formula; space group; system; theory; remark; result
Mn2AlB2 MAB phase; Cmmm; +2% uniaxial strain along [100]; PBEsol+DMFT; -; "long-time d-shell moment in the paramagnet (maximum over sites) 0.493 Bohr magnetons; maximum equal-time d-shell moment 1.879 Bohr magnetons; mass enhancement m*/m 1.666"
Mg2RhAl3; No. 166; -; r2SCAN+SOC; -; mean atomic volume 17 Å^3/atom
magnesium bromide; No. 166; -; HSE06+BSE; -; refractive index at λ = 589 nm from the Bethe–Salpeter equation 2.028
V3GaC2; No. 194; -; SOGGA11; -; mean atomic volume 11 Å^3/atom
Sr2CuZnN; No. 123; -; DFT (PBEsol); -; "density ρ 5.021 g/cm³; avg. NN distance r_NN 2.456 angstrom; lattice constant a 5.323 angstrom; lattice constant c 3.713 angstrom; average nearest-neighbor distance at the 2-coordinate Cu site 1.857 angstrom"
TiVCr4; No. 216; at the lattice parameters of TiTaCr4; revTPSS; -; calculated bandgap energy 0.0 eV
BaMgAg2In2; No. 164; -; SG4; -; density of states N(E) averaged over approximately E_F ± 0.2 eV 0.517 states/eV per atom
Sc3CoAl3Ge2; No. 189; (10-10) in-plane biaxial strain of +1%; r2SCAN meta-GGA; -; wavenumber of the lowest-lying optical phonon at the Brillouin zone centre (negative if imaginary) 170.2 cm^-1
ordered Mg0.5Hg0.5S; No. 160; at 1 GPa; r2SCAN meta-GGA; -; mean atomic volume 24 Å^3/atom
Zr2Mo3Ir; R-3m; +3% shear strain between [11-20] and [1-100]; PET-MAD-S 1.6 (machine-learned potential); -; "E_strain 3.135 meV/atom; shear stress 1.919 GPa"
ScSi2NbO8; No. 119; -; DFT (PBEsol); without LO-TO splitting; highest Γ-point phonon frequency 1025 cm^-1
Cu2CdSnSTe3; No. 8; at 0.5 GPa; r2SCAN meta-GGA; without LO-TO splitting; highest Γ-point phonon frequency 292 cm^-1